formula, space group, method, remark, result
LuTlSe2, R-3m, DFT (PBEsol), -, arithmetic mean of the Voigt and Reuss shear moduli 27.67 GPa; modulus of elasticity (Hill average) 69.33 GPa; c11 82.61 GPa; c12 22.65 GPa; c13 31.66 GPa
Ag2Al2SeS3, C2, PET-MAD-S 1.6 (machine-learned potential), -, arithmetic mean of the Voigt and Reuss shear moduli 18.48 GPa; modulus of elasticity (Hill average) 50.34 GPa; Hill-averaged Poisson ratio 0.362; isotropic aggregate V_P 4.516 km/s; aggregate shear-wave velocity V_S 2.099 km/s; Debye temperature Θ_D from the average sound velocity 251.1 K
Tl2PdSe2, Immm, PET-OMAD-S (machine-learned potential), -, arithmetic mean of the Voigt and Reuss shear moduli 8.11 GPa; modulus of elasticity (Hill average) 22.57 GPa; Hill-averaged Poisson ratio 0.391; isotropic aggregate V_P 2.259 km/s; aggregate shear-wave velocity V_S 0.956 km/s; Debye temperature Θ_D from the average sound velocity 109.8 K
Ca2TaHfO6, R3, MACE-MPA-0 (machine-learned potential), -, arithmetic mean of the Voigt and Reuss shear moduli 56.36 GPa; modulus of elasticity (Hill average) 149.6 GPa; c11 246.0 GPa; c12 131.6 GPa; c13 111.2 GPa; c33 151.5 GPa
Ba2LuInAu2Te6, C2/m, PET-OMat-S (machine-learned potential), -, arithmetic mean of the Voigt and Reuss shear moduli 14.29 GPa; modulus of elasticity (Hill average) 36.65 GPa; Hill-averaged Poisson ratio 0.282; isotropic aggregate V_P 2.524 km/s; aggregate shear-wave velocity V_S 1.391 km/s; Debye temperature Θ_D from the average sound velocity 144.9 K
Zn2Cd2S2SeTe, Ama2, PET-OMat-S (machine-learned potential), -, arithmetic mean of the Voigt and Reuss shear moduli 20.47 GPa; modulus of elasticity (Hill average) 54.01 GPa; max. Γ phonon freq. (computed cell) 270.6 cm-1; configurational energy (C2 ordering taken as zero) 15.11 meV/atom; Hill-averaged Poisson ratio 0.319; isotropic aggregate V_P 3.946 km/s
La2CdS4, Fd-3m, DFT (PBEsol), -, arithmetic mean of the Voigt and Reuss shear moduli 17.85 GPa; modulus of elasticity (Hill average) 48.67 GPa; c11 79.27 GPa; c12 49.46 GPa; c44 20.13 GPa
C10H8BCl2N2, P-1, rVV10, -, arithmetic mean of the Voigt and Reuss shear moduli 5.68 GPa; modulus of elasticity (Hill average) 15.08 GPa; Hill-averaged Poisson ratio 0.327
ZrGeO4 (zirconium germanate), Cmmm, SevenNet-0 (machine-learned potential), -, arithmetic mean of the Voigt and Reuss shear moduli 96.62 GPa; modulus of elasticity (Hill average) 248.9 GPa; Hill-averaged Poisson ratio 0.288; isotropic aggregate V_P 7.695 km/s; aggregate shear-wave velocity V_S 4.197 km/s; Debye temperature Θ_D from the average sound velocity 617.5 K
Sr4BaO5, I4/m, DFT (PBEsol), -, arithmetic mean of the Voigt and Reuss shear moduli 53.43 GPa; modulus of elasticity (Hill average) 133.6 GPa; c11 166.6 GPa; c12 53.36 GPa; c13 48.48 GPa
Mg4AlSe5, I4/mmm, PET-OMAD-S (machine-learned potential), -, arithmetic mean of the Voigt and Reuss shear moduli 40.12 GPa; modulus of elasticity (Hill average) 98.84 GPa; c11 114.6 GPa; c12 42.21 GPa; c13 30.22 GPa; c33 118.5 GPa
KBe4As3, P4/mmm, DFT (r2SCAN), -, arithmetic mean of the Voigt and Reuss shear moduli 32.34 GPa; modulus of elasticity (Hill average) 79.69 GPa; c11 147.8 GPa; c12 5.44 GPa; c13 19.34 GPa
RhCo3P, Pm-3m, PET-OMat-S (machine-learned potential), -, arithmetic mean of the Voigt and Reuss shear moduli 29.97 GPa; modulus of elasticity (Hill average) 83.82 GPa; c11 327.7 GPa; c12 41.98 GPa; c44 1.24 GPa; Hill-averaged Poisson ratio 0.398
MgSn2CdTe4, P2/m, BEEF-vdW, -, arithmetic mean of the Voigt and Reuss shear moduli 19.16 GPa; modulus of elasticity (Hill average) 49.36 GPa; Hill-averaged Poisson ratio 0.288; isotropic aggregate V_P 3.316 km/s; aggregate shear-wave velocity V_S 1.810 km/s; Debye temperature Θ_D from the average sound velocity 190.5 K
Ta2Ni3, P4/nmm, SevenNet-l3i5 (machine-learned potential), -, arithmetic mean of the Voigt and Reuss shear moduli 43.05 GPa; modulus of elasticity (Hill average) 120.0 GPa; c11 227.2 GPa; c12 212.8 GPa; c13 159.1 GPa; c33 205.2 GPa
Nd2CuO4 (neodymium cuprate), I4/mmm, MACE-MPA-0 (machine-learned potential), -, arithmetic mean of the Voigt and Reuss shear moduli 57.63 GPa; modulus of elasticity (Hill average) 151.5 GPa; c11 240.2 GPa; c12 123.3 GPa; c13 72.48 GPa; c33 216.1 GPa
Cs3RbSe2, P-4m2, DFT (LDA), -, arithmetic mean of the Voigt and Reuss shear moduli 3.96 GPa; modulus of elasticity (Hill average) 11.06 GPa; c11 23.69 GPa; c12 16.79 GPa; c13 12.60 GPa
KAgO2, C2/m, vdW-DF2, -, arithmetic mean of the Voigt and Reuss shear moduli 18.02 GPa; modulus of elasticity (Hill average) 47.27 GPa; E − E(Pmmm) -1.46 meV/atom; Hill-averaged Poisson ratio 0.311; isotropic aggregate V_P 3.983 km/s
UFeAl, P-62m, PET-OMat-S (machine-learned potential), -, arithmetic mean of the Voigt and Reuss shear moduli 29.54 GPa; modulus of elasticity (Hill average) 82.39 GPa; c11 141.7 GPa; c12 123.6 GPa; c13 111.3 GPa; c33 205.3 GPa
CrIr7, Fm-3m, DFT (r2SCAN), doubtful, arithmetic mean of the Voigt and Reuss shear moduli 222.5 GPa; modulus of elasticity (Hill average) 549.2 GPa; c11 580.3 GPa; c12 226.8 GPa; c44 259.4 GPa; orbital magnetic moment μ_L of the most magnetic species 0.052 μB
double perovskite LiBa2O6I, -, BEEF-vdW, -, arithmetic mean of the Voigt and Reuss shear moduli 41.61 GPa; modulus of elasticity (Hill average) 105.7 GPa; c11 105.6 GPa; c12 61.93 GPa; c44 64.00 GPa
Ba2AlO3Br, P4/nmm, MACE-MPA-0 (machine-learned potential), -, arithmetic mean of the Voigt and Reuss shear moduli 18.52 GPa; modulus of elasticity (Hill average) 45.18 GPa; c11 86.27 GPa; c12 52.18 GPa; c13 5.56 GPa; c33 21.17 GPa
In6AlAs6Sb, R3m, SevenNet-l3i5 (machine-learned potential), -, arithmetic mean of the Voigt and Reuss shear moduli 20.61 GPa; modulus of elasticity (Hill average) 54.18 GPa; c11 78.12 GPa; c12 35.19 GPa; c13 31.65 GPa; c33 84.54 GPa
Ta2CrPd9, P4/mmm, SevenNet-l3i5 (machine-learned potential), -, arithmetic mean of the Voigt and Reuss shear moduli 58.76 GPa; modulus of elasticity (Hill average) 157.5 GPa; c11 228.0 GPa; c12 130.6 GPa; c13 133.4 GPa; c33 228.2 GPa